Simulation summary

Compound	Symmetry	Method	Elastic tensor component C$_{46}$ [GPa]
Tl2C2O4	P21/c	DFT (r2SCAN)	0.1